Calculated properties

## a-InGaZnO4 obtained at a quenching rate of 3 K ps⁻¹, O atom (bonded to 1 In and 2 Ga at 1.83 to 2.16 Å) (the higher in coupling of 2 such), non-defective cell, melt-quench realization 1
HSE06 on r2SCAN geometries results
remark: such values missed their lab check; a learned potential made the glass
NQCC C_Q for ¹⁷O: 4.59 MHz